| crystal | case | functional | remark | energy of the segregated solute minus that at its most stable site in bulk Rh [eV] |
|---|---|---|---|---|
| C diffusion along the coincidence interface of Rh(111) with Al-terminated α-Al2O3(0001) | matched at 3:1 surface cells, rotated by 30°, Al2O3 strained by -2.2% and -2.2% | RPBE | the same calculation in r2SCAN missed its lab check; an idealized interface; the cell's two interfaces act on each other across the thin layer | 0.13 |
| C diffusion along the Σ5 (210)[001] symmetric tilt grain boundary in fcc Rh | - | r2SCAN meta-GGA | this method missed its lab check | -1.04 |